First-principles data

| Formula | System | Functional | Remark | Adsorption Gibbs free energy ΔG_ads(T, p) at T = 200 °C and p = 10 Pa, harmonic approximation [eV] | Adsorption Gibbs free energy ΔG_ads(T, p) at T = 300 °C and p = 10 Pa, harmonic approximation [eV] | Adsorption Gibbs free energy ΔG_ads(T, p) at T = 400 °C and p = 10 Pa, harmonic approximation [eV] |
|---|---|---|---|---|---|---|
| Mo(C6H6)2_ads on molybdenum (321) | - | optB88-vdW//rev-vdW-DF2 | the same calculation in rev-vdW-DF2 missed its lab check on binding energies | -3.42 | -3.16 | -2.90 |
| IrF3_ads on iridium (111) | - | rev-vdW-DF2 | this method missed its lab check on binding energies | -2.80 | -2.51 | -2.22 |
| HCHO_ads on rhodium (211) | - | optB88-vdW//rev-vdW-DF2 | the same calculation in rev-vdW-DF2 missed its lab check on binding energies | -0.20 | 0.05 | 0.29 |
| CH3CH2NHCH3_ads on ruthenium (10-15) | - | rev-vdW-DF2 | this method missed its lab check on binding energies | -0.46 | -0.20 | 0.07 |
| CH3F* on Si-terminated t-MoSi2(112) | - | r²SCAN+rVV10//rev-vdW-DF2 | the same calculation in rev-vdW-DF2 missed its lab check on binding energies | 0.72 | 0.91 | 1.10 |
| SiCl2(CH3)2_ads on tungsten (110) | - | optB88-vdW//rev-vdW-DF2 | the same calculation in rev-vdW-DF2 missed its lab check on binding energies | 0.48 | 0.73 | 0.97 |
| SiI3OCH(CH3)2* on Si-terminated TiSi2(021) (C49 phase, cell with a < c < b) | - | rev-vdW-DF2 | this method missed its lab check on binding energies | 0.61 | 0.89 | 1.17 |
| CH3CH(CH3)NC(CH3)NC(CH3)CH3_ads on copper (111) | - | rev-vdW-DF2 | this method missed its lab check on binding energies | 0.52 | 0.84 | 1.16 |
| AlCl2I/Al3Sc(111) with mixed Al/Sc termination | - | rev-vdW-DF2 | this method missed its lab check on binding energies; some starts fell apart, so it may be short-lived | -0.89 | -0.64 | -0.38 |
| NO adsorbed on Al/Rh-terminated RhAl(110) | - | rev-vdW-DF2 | this method missed its lab check on binding energies | -0.54 | -0.30 | -0.06 |
| C2H4 adsorbed on Si-terminated TaSi2(10-12) | - | optB88-vdW//rev-vdW-DF2 | the same calculation in rev-vdW-DF2 missed its lab check on binding energies | 0.27 | 0.53 | 0.79 |
| N2* on Si-terminated t-WSi2(112) | - | optB88-vdW//rev-vdW-DF2 | the same calculation in rev-vdW-DF2 missed its lab check on binding energies | 0.71 | 0.88 | 1.04 |
| Al(CH3CH(CH2)CH3)2Cl adsorbed on Al-terminated θ-CuAl2(001) | - | rev-vdW-DF2 | this method missed its lab check on binding energies | -0.20 | 0.09 | 0.37 |
| Co(acac)3 adsorbed on Al/Co-terminated CoAl(110) | acac: acetylacetonate | optB88-vdW//rev-vdW-DF2 | the same calculation in rev-vdW-DF2 missed its lab check on binding energies | -0.46 | -0.08 | 0.30 |